gas-phase DEA process e⁻ + Li(OAc) → Li + OAc⁻
functional: r2SCAN-D4//ωB97X-D3(BJ)
remark: not checked against measurements
minimum energy thermochemically required for the reaction at 0 K: 1.91 eV

CoSi2 (Fm-3m), dissolved W, rich limits set by the pure elements or spontaneous vacancies, ignoring other compounds
functional: r2SCAN
remark: not checked against measurements
Q_int (equilibrium, Co-rich, from the most stable site): 3.61 eV
Q_int (equilibrium, Si-rich, from the most stable site): 3.15 eV

gas-phase dissociative electron attachment e⁻ + Si(OH)(OtBu) → Si(OtBu)⁻ + OH
functional: B2GP-PLYP-D3(BJ)//ωB97X-D3(BJ)
remark: not checked against measurements
minimum energy thermochemically required for the reaction at 0 K: 4.93 eV

β-silicon nitride, manganese on the silicon site (Mn_Si), defects with charge -2 and 5 unpaired electrons, no phonon scattering by free carriers, mean over crystal directions
functional: r2SCAN + T-matrix and Boltzmann transport
remark: this method missed its lab check on dopants that give free carriers; the defect's scattering is probably a little low; leaves out scattering by the defect's spin or reorientation; may not be converged in the phonon mesh; this method makes the pure crystal's conductivity far too high
phononic thermal conductivity at 300 K with 1 × 10¹⁷ defects per cubic centimeter: 204 W/m-K
k_L (300 K, defect conc. 1e18 cm⁻³): 196 W/m-K
lattice thermal conductivity at 300 K for a defect concentration of 1 × 10¹⁹ cm⁻³: 153 W/m-K
lattice thermal conductivity κ_L (300 K, 1e20 defects/cm³): 73.5 W/m-K

baddeleyite-type hafnium dioxide, tungsten on the hafnium site (W_Hf), q = +2
functional: r2SCAN
remark: such values missed their lab check, which had only other elements; the frozen core may make Hf's shifts 10 to 20% too large
initial-state Hf 4f core-level binding energy shift relative to the pristine crystal for an atom 3.3 Å from the defect center: 0.52 eV
Hf 4f binding-energy shift from the defect-free crystal in the initial-state approximation (average of 2 atoms 3.4 Å from the defect center): 0.48 eV
Hf 4f binding-energy shift from the defect-free crystal in the initial-state approximation (average of 3 atoms 3.5 Å from the defect center): 0.37 eV
initial-state Hf 4f core-level binding energy shift relative to the pristine crystal for an atom 3.6 Å from the defect center: 0.40 eV
initial-state Hf 4f core-level binding energy shift relative to the pristine crystal for an atom 3.9 Å from the defect center: 0.55 eV

quartz (silicon dioxide) (No. 154), silver in an interstitial position (Agᵢ), charge +2, spin 1/2, about C2 symmetry, nucleus: Si with 4 O at 1.57 to 1.69 Å, 2.88 Å from the atom with the most spin, mean of 2 alike
functional: HSE06
remark: the isotropic part lacks core polarization
A_iso(²⁹Si): 6.79 MHz
anisotropic HF interaction constant b for ²⁹Si (defined by A∥ = a + 2b): 0.35 MHz

chlorine-doped SnO₂ (P42/mnm) with [Cl_O] = 5.7×10²⁰ cm⁻³ (1.04% of that sublattice), host at its undoped r2SCAN lattice constants, regularly spaced neutral dopants with local mm2 symmetry, without spin-orbit effects
functional: TASK on r2SCAN geometries
remark: not checked against measurements; another form is close in energy, and other methods may prefer it
free-electron count per dopant: 1

bare alpha-Al₂O₃ (0001), surface O atom (bonded to 5 Al; 2.1 Å below the adsorbate-free surface's top heavy atom; one of 3 alike) beside the adsorbed product of the step SiMe3Cl → SiMe3* + Cl*, areal coverage of 0.73 per square nanometer
functional: PBEsol ΔSCF on r2SCAN+rVV10 geometries
remark: its lab check passed, but had no case like this; the product may have lower forms
O 1s core ionization energy (relative to the vacuum level of the surface with no adsorbate, calibrated using one experimental peak): 535.96 eV
E_B(O 1s) − E_B(substrate O 1s): 0.50 eV

Ru (P63/mmc), Re on Ru's site at the coherent twin boundary on (10-11)
functional: r2SCAN
remark: not checked against measurements; the reference site may not be converged
segregation energy E_seg at the fault-plane site with the smaller atomic volume, negative if segregation is favourable: 0.055 eV
segregation energy at the lowest-energy site near the fault (negative = bound): -0.050 eV

Cu (Fm-3m), solute W on the (100) surface, unreconstructed, with the step along [011], on the vicinal (9 -1 1) surface with terraces 11.4 Å wide, one W per 7.6 Å of step, with W attached to the step as an adatom
functional: PBEsol
vertical distance above the unrelaxed step edge: -0.10 Å
lateral position relative to the bulk-terminated step edge (lower-terrace side positive): 2.44 Å
shortest W-Cu interatomic distance: 2.44 Å

NiSi₂ (nickel disilicide) (No. 225), isolated [100] nanowire with a diameter of 0.86 nm, made, 24 atoms per unit cell, composition Ni₈Si₁₆
functional: PBEsol on rescaled r2SCAN geometries
remark: this method missed its lab check on elements' work functions; run without spin, though it may be magnetic
workfunction ϕ: 4.86 eV

atomic H adsorbed on fluorinated bixbyite In2O3(111), with 3.4 bridging F per nm², surface concentration 0.56E14 cm-2
functional: RPBE-D3//r2SCAN+rVV10
remark: not checked against measurements; a self-trapped state could be lower; the gap nearly closes, so it's sensitive to the cell and method
adsorption energy (negative if bound): -3.07 eV
adsorption energy per half H₂ molecule consumed, free H₂ as reference: -0.78 eV

amorphous In-Zn-O with In:Zn = 1:1, O atom (bonded to 2 In and 1 Zn; 2.86 Å from the defect) at an O vacancy (charge 0; the missing O was bonded to 2 In and 1 Zn; nearest metals In at 1.7 Å, Zn at 2.0 Å, In at 2.2 Å, In at 3.1 Å and Zn at 3.8 Å)
functional: r2SCAN
remark: such values missed their lab check; a learned potential made the glass
oxygen-17 quadrupolar coupling C_Q: 5.82 MHz
η (EFG): 0.49

bare non-crystalline InGaZnO₄, Ru atom (bonded to 10 C, and to In of the surface) of intact adsorbed RuCp2, areal coverage of 0.86 per square nanometer
functional: PBEsol ΔSCF on r2SCAN+rVV10 geometries
remark: not checked against measurements; one small patch, and a learned potential made the glass; a bond of the surface opens; less sure for a transition metal in a compound
core-level Ru 3d5/2 binding-energy shift (relative to Ru bonded to 10 C in gaseous RuCp2): 1.52 eV

missing oxygen atom in amorphous In-Zn oxide with an In-to-Zn atomic ratio of 1:3, E_F at CBM, ½O₂ as reference state, 153-atom structure no. 1
functional: DD-PBE0
remark: a learned potential made the glass; not checked against measurements
E_form,min + E_mig (long-range), charge +2: 3.69 eV

gas-phase dissociation Bi(OMe) → Bi + OCH3
functional: B2GP-PLYP-D3(BJ)//ωB97X-D3(BJ)
remark: not checked against measurements
dissociation energy at 0 K: 2.24 eV

gas-phase reaction Ru(cyclo[CHCHCHCHN])(EtCp) + Si(NH2)4 → Ru(EtCp)(NH2) + Si(NH2)3(cyclo[NCHCHCHCH]), second reactant: a molecular model of an amino group; surface modeled: silicon nitride
functional: r2SCAN-D4//ωB97X-D3(BJ)
remark: not checked against measurements
ΔH_TS (298 K, singlet, step 2 of 2, vs. separated reactants): 83.8 kJ/mol

zinc-blende InAs (F-43m), K on In's site
functional: DD-RSH-CAM
remark: a further charge may be stable; this method missed its lab check
only stable charge state: 0.00 e

CH₃N(ads) → CH₂N(ads) + H(ads) on the Co(0001) surface
functional: harmonic transition-state theory on optB88-vdW//rev-vdW-DF2
remark: the same calculation in rev-vdW-DF2 missed its lab check on barriers
log10 of the forward rate coefficient in s⁻¹ at 200 °C: 5.4
log10 of the forward rate coefficient in s⁻¹ at 300 °C: 6.6
log10 of the forward rate coefficient in s⁻¹ at 400 °C: 7.5
log10 of the backward rate constant in site⁻¹ s⁻¹ at 300 °C and unit coverages: 7.3

AlH2Cp adsorbed on Al/Ni-terminated NiAl(110)
functional: detailed balance with unit sticking on RPBE//rev-vdW-DF2
remark: the same calculation in rev-vdW-DF2 missed its lab check on binding energies; some starts fell apart, so it may be short-lived
desorption rate constant at 200 °C, log10(k/s⁻¹): 3.7
desorption rate constant at 300 °C, log10(k/s⁻¹): 6.0
desorption rate constant at 400 °C, log10(k/s⁻¹): 7.5

reaction HF* → F* + H* on Mo/Si-terminated tetragonal MoSi2(110)
functional: r2SCAN+rVV10//rev-vdW-DF2
remark: the same calculation in rev-vdW-DF2 missed its lab check
E_TS − E_IS, with the adsorbed reactant as initial state: 0.45 eV
transition-state energy referenced to the vapour-phase reactant: -0.01 eV

gas-phase reaction Al(Me-amd)I2 → Al(CH3)I2 + CH3NCNCH3, Me-amd: N,N'-dimethylacetamidinate
functional: PBE0-D3(BJ)
remark: the same calculation in ωB97M-V missed its lab check on main-group barriers; the saddle lies below the separated products; a bond opens before this saddle, over an unknown barrier
ΔH‡_298 (single step): 250.1 kJ/mol
activation entropy of an individual reaction step at 298 K and 1 bar: 2 J/(mol K)

gas-phase dissociative electron attachment e⁻ + GePhCl3 → GeCl3 + Ph⁻
functional: B2GP-PLYP-D3(BJ)//ωB97X-D3(BJ)
remark: not checked against measurements
minimum energy thermochemically required for the reaction at 0 K: 2.80 eV

otherwise clean 2×1 Si₀.₅Ge₀.₅(001), reaction Cl* + H* → HCl(g) (recombinative desorption) at neighbouring atoms of two dimers in one row (Si-Cl and Si-H), 2.46 nm² surface cell
functional: rev-vdW-DF2//r2SCAN+rVV10
remark: r2SCAN+rVV10 missed its lab check on barriers; no saddle was found; one random arrangement of the alloy
activation barrier: 2.41 eV

W (tungsten) (No. 229), fully relaxed (110)[1-11] shear deformation
functional: r2SCAN
lowest phonon frequency at 17.5% shear strain (small-supercell wavevectors, translational modes excluded, negative if imaginary): 2.51 THz

gaseous Zr(NH2)(NMe2)⁻, anion of: amido(dimethylamido)zirconium
functional: ωB97M-V//ωB97X-D3(BJ)
ground-state spin multiplicity (2S + 1): 2

scission of surface-bound CH₃C(C)NH into surface-bound CH₃CNH and a carbon adatom on Rh(111)
functional: harmonic transition-state theory on RPBE//rev-vdW-DF2
log10 of the forward rate coefficient in s⁻¹ at 200 °C: 3.6
log10 of the forward rate coefficient in s⁻¹ at 300 °C: 5.2
log10 of the forward rate coefficient in s⁻¹ at 400 °C: 6.4
log10 of the backward rate constant in site⁻¹ s⁻¹ at 300 °C and unit coverages: 6.8

layered perovskite Sr₂TiO₄ (Ruddlesden-Popper) with 1 La in place of Sr and 1 Al in place of Ti for every 4 formula units, lowest arrangement found, stress-free, space group Pmm2, the ideal Ruddlesden-Popper cell's axes a ≤ b
functional: r2SCAN+rVV10
remark: not checked against measurements
a: 3.842 Å
lattice constant b: 3.842 Å
lattice parameter c: 12.550 Å
formula unit volume V_fu: 92.63 Å3
average cation–anion–cation bond angle between linked octahedra: 177.0 °
largest deviation of α, β or γ from 90°: 0.1 °

AlN (wurtzite), Mg content 16.7% and Hf content 16.7% of cation sites, (0001) layer biaxially strained by -3%, one Al₃₂Mg₈Hf₈N₄₈ quasirandom cell, no configurational averaging
functional: r2SCAN+rVV10
effective coordination number of nitrogen: 3.8
d_mean(N), bond length: 1.917 Å

gaseous MoCp2, name: bis(cyclopentadienyl)molybdenum
functional: PBE0-D3(BJ)//ωB97X-D3(BJ)
remark: not checked against measurements; an electronic state is unsure
EA_v: 0.25 eV

the reaction CH3CHC* → CH3CC* + H* on Al/Co-terminated CoAl(110)
functional: RPBE//rev-vdW-DF2
E_TS − E_IS, with the adsorbed reactant as initial state: 0.79 eV

MgAl₂O₄ with an amorphous structure, reaction Al-O + H2O → Al-OH + H-O of one molecule with one Al-O bond, one site chosen for a low-lying TS, bond length 1.84 Å, attacked Al neighbors: 5 O, leaving O neighbors: 2 Al + 1 Mg, angles to the bond: 94°, 141°
functional: PBE0-D3(BJ) on r2SCAN+rVV10 geometries
remark: a learned potential made the glass; leaves out any barrier to the bond's final parting
computed HOMO–LUMO gap of the transition-state cell at Γ: 5.92 eV